NH2/NH-terminated amorphous Si3N4 (4.3 NH2/nm², 4.3 NH/nm²), reaction [C5H7O2]* + Ru(dmbd)(CO)3 → [C5H7O2]Ru(dmbd)(CO)2* + CO (Ru(dmbd)(CO)3 = tricarbonyl(2,3-dimethylbutadiene)ruthenium) at a full inhibitor layer of acetylacetone (enol) (bound by Hacac + NH2* → C5H7O2* + NH3; 3.4 per nm²), 10 Pa gas pressure, 1.16 nm² cell by transition-state theory on HSE06-D3(BJ)//r²SCAN+rVV10 (remark: not checked against measurements; an unconfirmed saddle; its edge-sharing tetrahedra may be unusually reactive; one patch of a glass that a learned potential made; the slab has a lower form; with estimated vibrations) => log10 of the net rate per site in s⁻¹ at 150 °C, ignoring competing reactions -14.3, log10 of the net rate per site in s⁻¹ at 250 °C, ignoring competing reactions -11.7, log10 of the net rate per site in s⁻¹ at 350 °C, ignoring competing reactions -9.9
amorphous SiO2 film surface with an areal OH density of 4.1/nm², reaction [C2H3O2]* + RuCp2 → C5H5* + [C2H3O2]Ru(C5H5) (RuCp2 = bis(cyclopentadienyl)ruthenium) at a full inhibitor layer of acetic acid (bound by AcOH + OH* → C2H3O2* + H2O; 3.4 per nm²), less one molecule per cell,, 10 Pa gas pressure, 1.45 nm² cell by transition-state theory on r²SCAN+rVV10 (remark: not checked against measurements; from a constrained structure, not a true saddle; one patch of a glass that a learned potential made; the slab has a lower form; with estimated vibrations) => log10 of the net rate per site in s⁻¹ at 150 °C, ignoring competing reactions -30.0, log10 of the net rate per site in s⁻¹ at 250 °C, ignoring competing reactions -24.4, log10 of the net rate per site in s⁻¹ at 350 °C, ignoring competing reactions -20.6
amorphous Al2O3 film surface with an areal OH density of 7.2/nm², reaction O-H* + MoO2Br2 → O-MoO2Br* + HBr at a full inhibitor layer of bis(dimethylamino)dimethylsilane (bound by SiMe2(NMe2)2 + H* → SiC4H12N* + C2H7N; 1.8 per nm²), less one molecule per cell,, 10 Pa gas pressure, 1.11 nm² cell by transition-state theory on rev-vdW-DF2//r²SCAN+rVV10 (remark: not checked against measurements; one patch of a glass that a learned potential made; the slab has a lower form; with estimated vibrations) => log10 of the net rate per site in s⁻¹ at 250 °C, ignoring competing reactions 3.9, log10 of the net rate per site in s⁻¹ at 400 °C, ignoring competing reactions 2.9, log10 of the net rate per site in s⁻¹ at 550 °C, ignoring competing reactions 2.2
Ru (0001), bare, reaction TiCl4 → TiCl3* + Cl* at a full inhibitor layer of acetylacetone (enol) (bound by Hacac → C5H7O2* + ½ H2; 2.5 per nm²), less one molecule per cell,, 10 Pa gas pressure, 1.57 nm² cell by transition-state theory on rev-vdW-DF2//r²SCAN+rVV10 (remark: not checked against measurements; from a constrained structure, not a true saddle; other bonds change too; with estimated vibrations) => log10 of the net rate per site in s⁻¹ at 150 °C, ignoring competing reactions 4.3, log10 of the net rate per site in s⁻¹ at 250 °C, ignoring competing reactions 3.8, log10 of the net rate per site in s⁻¹ at 350 °C, ignoring competing reactions 1.4
pristine (100) surface of TiN, reaction Ru(EtCp)(dmpd) → Ru(EtCp)* + dmpd* (Ru(EtCp)(dmpd) = (2,4-dimethylpentadienyl)(ethylcyclopentadienyl)ruthenium) at a full inhibitor layer of ethanol (bound by EtOH → C2H5O* + ½ H2; 6.7 per nm²), 10 Pa gas pressure, 1.78 nm² cell by transition-state theory on r²SCAN+rVV10 (remark: not checked against measurements; a surface atom is drawn up, over an unknown barrier; from a constrained structure, not a true saddle; the final products' energy is unknown; with estimated vibrations) => log10 of the net rate per site in s⁻¹ at 150 °C, ignoring competing reactions -80.7, log10 of the net rate per site in s⁻¹ at 250 °C, ignoring competing reactions -65.6, log10 of the net rate per site in s⁻¹ at 350 °C, ignoring competing reactions -55.3
W (110), bare, reaction AlMe2(OiPr) → AlC4H10O* + CH3* (AlMe2(OiPr) = isopropoxodimethylaluminium) at a full inhibitor layer of butanethiol (bound by BuSH → C4H9* + S* + ½ H2; 2.7 per nm²), 10 Pa gas pressure, 1.48 nm² cell by transition-state theory on r²SCAN+rVV10 (remark: not checked against measurements; from a constrained structure, not a true saddle; the inhibitors move aside, over an unknown barrier; the product can fall back, so it assumes a further step that takes 1 s; the top may be a constrained point on the way into the layer; with estimated vibrations) => log10 of the net rate per site in s⁻¹ at 150 °C, ignoring competing reactions -1.1, log10 of the net rate per site in s⁻¹ at 250 °C, ignoring competing reactions -1.4, log10 of the net rate per site in s⁻¹ at 350 °C, ignoring competing reactions -2.7
amorphous HfO2 film surface with an areal OH density of 6.7/nm², reaction O-H* + Hf(MeCp)2Me(OMe) → O-Hf(MeCp)2(OMe)* + CH4 (Hf(MeCp)2Me(OMe) = methoxo(methyl)bis(methylcyclopentadienyl)hafnium) at a full inhibitor layer of butanethiol (bound by BuSH + OH* → C4H9S* + H2O; 3.3 per nm²), 10 Pa gas pressure, 1.19 nm² cell by transition-state theory on HSE06-D3(BJ)//r²SCAN+rVV10 (remark: not checked against measurements; a surface atom is drawn up, over an unknown barrier; an unconfirmed saddle; one patch of a glass that a learned potential made; the separated products may be too high; with estimated vibrations) => log10 of the net rate per site in s⁻¹ at 150 °C, ignoring competing reactions -24.1, log10 of the net rate per site in s⁻¹ at 250 °C, ignoring competing reactions -20.4, log10 of the net rate per site in s⁻¹ at 350 °C, ignoring competing reactions -17.9